DFT results

## Ca2ZrO4 (Pbca), (001) surface
DFT (r2SCAN) results
remark: on (001), nearest to O
energy barrier for H2 dissociation from the molecularly adsorbed state (r²SCAN): 0.18 eV
ΔE‡_diss from H2(g) (r²SCAN): 0.03 eV
E_TS for H2 dissociation in r2SCAN: 0.03 eV

## Pd8Au7In3 (1 1 9) surface (Amm2)
DFT (r2SCAN) results
remark: on the first side of (119), next to Pd
energy barrier for H2 dissociation from the molecularly adsorbed state (r²SCAN): 0.14 eV
E_TS for H2 dissociation in r2SCAN: -0.16 eV